First-principles data

| Compound | Space group | System | Theory | Remark | Result | measured |
|---|---|---|---|---|---|---|
| HgSe | Pnma, No. 62 | - | r2SCAN+D3(BJ) | - | ΔEf -0.21 eV atom⁻¹ | HgSe (F-43m): formation enthalpy = -43.3 kJ/mol |
| BaAl4 | I4/mmm | - | TPSS | doubtful: it includes the strain energy of another functional's geometry | ΔEf -0.22 eV atom⁻¹ | formation enthalpy = -28 kcal/mol (298 K) |
| Cu8Ir | I4/mmm, No. 139 | -0.75% axial strain in the [110] direction | DFT-PBEsol | - | minimum optical phonon frequency ω_min at the Γ point (imaginary modes negative) 126.1 cm⁻¹ | - |
| ZnBeTe2 | P-4m2, No. 115 | - | PBEsol+U | - | ε∞ (isotropic average) 8.031; directionally averaged long-wavelength refractive index 2.834; birefringence Δn (ne − no) 0.009 | - |
| Pd2VTiSi4 | P4/mmm, No. 123 | - | N12 | - | minimum optical phonon frequency ω_min at the Γ point (imaginary modes negative) 89.77 cm⁻¹ | - |
| Gd2Si2O7 | C2/m | -0.75% biaxial strain in the (100) plane | r2SCAN+SOC | - | net magnetic moment μ 1.27 μB per atom | - |
| ZnNiRuY2 | Imm2, No. 44 | (001)-plane biaxial strain: -1% | DFT-PBEsol | - | minimum optical phonon frequency ω_min at the Γ point (imaginary modes negative) 99.47 cm⁻¹ | - |
| TiMg2O4 | Imma, No. 74 | - | DFT-HSE06 | - | ΔEf -3.00 eV atom⁻¹ | TiMg2O4 (Fd-3m): formation enthalpy = -2164 kJ/mol (298 K) |
| Ca2SiO4 | P21/m, No. 11 | - | rigid-ion Morse (force field) | doubtful | Hill-averaged shear modulus GH 44.56 GPa; Hill-averaged Young's modulus 116.7 GPa; energy per atom referenced to the Pnma structure -2.60 meV/atom; Poisson's ratio from the Hill-averaged bulk and shear moduli 0.310; polycrystalline longitudinal sound velocity 7.238 km s⁻¹; transverse acoustic velocity vT in polycrystalline form 3.798 km s⁻¹ | Ca2SiO4 (phase not stated): Young's modulus = 140 GPa |
| Ta3Si2 | P4/mbm, No. 127 | - | DFT-PBEsol | - | c33 315.7 GPa; c44 150.2 GPa; maximum phonon frequency at Γ (simulation cell) 476.1 cm⁻¹; Poisson's ratio from the Hill-averaged bulk and shear moduli 0.264; polycrystalline longitudinal sound velocity 5.505 km s⁻¹; transverse acoustic velocity vT in polycrystalline form 3.119 km s⁻¹ | - |
| HfTa3C4 | Pmmm, No. 47 | lattice parameters set to Ta3TiC4 values | DFT-PBEsol | - | average DOS within approximately ±0.2 eV of the Fermi level 0.305 states/eV per atom | - |
| CGe2Si2 | Imm2, No. 44 | - | DFT-PBEsol | - | average DOS within approximately ±0.2 eV of the Fermi level 0.092 states/eV per atom; Hill-averaged shear modulus GH 65.36 GPa; Hill-averaged Young's modulus 163.0 GPa; Poisson's ratio from the Hill-averaged bulk and shear moduli 0.247; Vickers hardness HV from an empirical formula 9.869 GPa; polycrystalline longitudinal sound velocity 6.772 km s⁻¹ | - |